First-principles data

Na2Sr2Ti4VSi2O16(PO4) [P1] | G0W0 from r2SCAN | minimum direct band gap Eg (G0W0 on r2SCAN): 5.13 eV | difference between the direct and fundamental band gaps (G0W0 from r2SCAN): 0.08 eV
Ca2ZnMoN4 [I-4] | r2SCAN with independent particles and HSE06's gap, at 589 nm | Δn at 589 nm (for hν < direct Eg): 0.020 | index of refraction at λ = 589 nm (if hν is below the direct bandgap): 2.53
arsenic selenide [P-3m1] | r2SCAN+rVV10 | magnetic moment: 0.00 μB per atom
Rh2H3 [R3m] | DFT-r2SCAN | ρ_calc: 9.13 g/cm³ | energy of cohesion: 3.54 eV/atom | total DOS at the Fermi energy: 0.656 per eV per atom
Y2Ru2Al [P4/mbm] | DFT-r2SCAN | volume per atom: 19.9 Å^3/atom
Ru2ZnB [Amm2] | anisotropic Eliashberg theory in r2SCAN | anisotropic Migdal–Eliashberg critical temperature Tc calculated with r²SCAN: 0.0 K
ThBeGe [P63/mmc] | DFT-PBEsol | smallest principal value of the phonon-limited resistivity tensor at room temperature with spin-orbit coupling (SOC): 11.64 μΩ-cm | electrical resistivity anisotropy ratio (max/min) including spin-orbit coupling: 1.35 | Ziman resistivity ρe-ph at T = 77 K with spin-orbit coupling (SOC): 1.67 μΩ-cm | phonon-limited TCR at room temperature with SOC: 0.393 % per K | Drude relaxation time at room temperature with spin-orbit coupling: 43.7 fs | PBEsol+SOC intraband plasma frequency: 2.96 eV
Na2Si2O5 [R32] | DFT-r2SCAN | magnetic moment: 0.00 μB per atom
rubidium metaborate [R-3m] | DFT-r2SCAN | magnetic moment: 0.00 μB per atom
Cs2YInH6 [Fm-3m] | DFT-HSE06 | volume per atom: 21.9 Å^3/atom
Li4HgP2 [R-3m] | r2SCAN, of the electrons alone, at long wavelengths | birefringence Δn: 0.904 | n: 2.496
Ba122 [I4/mmm] | DFT-HSE06 | calculated E_gap: 0.34 eV [expt.: BaFe2As2 (phase not stated): band gap = 0 eV (a metal, no gap)]
Mg3NiZnSn3 [Cm] | DFT-r2SCAN | magnetic moment: 0.00 μB per atom
sodium metavanadate [R-3] | DFT-PBEsol | ε∞: 4.79 | frequency of the lowest Γ-point optical mode: 168 cm^-1 | highest phonon frequency at Γ with the non-analytical term correction: 854 cm^-1 | static birefringence: 2.78 | frequency of the softest polar mode: 176 cm^-1
TcBe2 [P-62m] | DFT-r2SCAN | volume per atom: 9.8 Å^3/atom
Pt2H [Cm] | r2SCAN+rVV10 | ρ_calc: 18.16 g/cm³ | energy relative to competing phases: 59 meV per atom | energy of cohesion: 4.80 eV/atom | total DOS at the Fermi energy: 0.63 per eV per atom
CuNbOCl4 [C2] | r2SCAN+rVV10 | calculated E_gap: 0.60 eV
zirconium dialuminide [Fd-3m] | DFT-PBE | volume per atom: 17.7 Å^3/atom
Mn2FeNi2 [I4/mmm] | DFT-r2SCAN | ρ_calc: 7.67 g/cm³ | energy relative to competing phases: 108 meV per atom | energy of cohesion: 4.21 eV/atom | total DOS at the Fermi energy: 0.61 per eV per atom
ZnBN [R-3m] | r2SCAN+rVV10, from the optical spectrum | Drude plasma frequency: 5.20 eV
silver diphosphide [P21/c] | DFT-HSE06 | calculated smallest direct gap: 1.43 eV
Ac2HfO5 [Pnma] | DFT-r2SCAN | ρ_calc: 9.56 g/cm³ | energy of cohesion: 7.14 eV/atom
SiIBr [Pnma] | r2SCAN+D4 | ρ_calc: 3.73 g/cm³ | energy relative to competing phases: 37 meV per atom
CsSbO3 [P21/m], temperature: 300 | Boltzmann equation in PET-OMAD, on a structure that the potential relaxed and DFT didn't | wave-like tunneling fraction of κL at room temperature from the Boltzmann transport equation with a machine learning potential: 31 % | relative contribution of four-phonon processes to the scattering of heat-carrying modes at room temperature, from the Boltzmann transport equation with a machine-learned potential: 17 % | phonon mean free path at which the normalized cumulative κL reaches 0.5 (BTE with an MLFF, T = 300 K): 3.0 nm